subsurface interstitial P under the Si-terminated TaSi2(10-12) surface (1.0 P atoms/nm², most stable site up to 2.15 Å deep) was studied in rev-vdW-DF2 (remark: a host atom moved far off its site; metastable, as a structure with a displaced host atom lies over 1 eV lower), where its wavenumber ν̃ of the lowest of three localised phosphorus vibrations in a static lattice equals 239 cm-1, its P vibrational frequency (second highest of three modes, frozen lattice) equals 320 cm-1 and its vibrational wavenumber of P in the frozen host (highest of its three modes) equals 470 cm-1.